Calculated properties

Q: What does DD-RSH-CAM give for In on the Al site (InAl) in zinc-blende aluminium phosphide?
A: The minimum In–P interatomic distance in charge state 0 is 2.52 angstrom and the off-center displacement of In (charge state 0) is 0.04 angstrom.